DFT results

Formula & Space group & measured & Theory & Result \\
\hline
PtSi53 & F-43m & - & DFT (r2SCAN) & density 2.57 g/cm³; energy above competing phases 28 meV/atom; cohesive energy 4.68 eV/atom; states at Fermi level 0.06 per eV per atom \\
PtPdLaP2 & I-4m2 & - & DFT (r2SCAN) & density 9.40 g/cm³; cohesive energy 5.14 eV/atom; states at Fermi level 0.307 per eV per atom \\
BaZn2F6 & C2/m & - & DFT (r2SCAN) & density 4.43 g/cm³; energy above competing phases 52 meV/atom; cohesive energy 4.23 eV/atom \\
cubic perovskite strontium lithium hydride & - & density 2.877 g/cm³ (perovskite, X-ray powder diffraction) & DFT (r2SCAN) & density 2.96 g/cm³; energy above competing phases -23 meV/atom; cohesive energy 2.68 eV/atom \\
Mg4Ca3Si4 & Cm & - & DFT (r2SCAN) & density 2.25 g/cm³; cohesive energy 3.27 eV/atom \\
AlGaCdTe4 & I-4 & - & r²SCAN+rVV10 & density 5.36 g/cm³; energy above competing phases 18 meV/atom; cohesive energy 3.07 eV/atom \\
Bi2YO4Cl & P4/mmm & - & DFT (r2SCAN) & density 7.51 g/cm³; energy above competing phases -77 meV/atom; cohesive energy 4.88 eV/atom \\
K3BP2 & Immm & K3BP2 (monoclinic): density 1.802 g/cm³ (single crystal, X-ray density) & r²SCAN+rVV10 & density 1.82 g/cm³; energy above competing phases 17 meV/atom; cohesive energy 3.22 eV/atom \\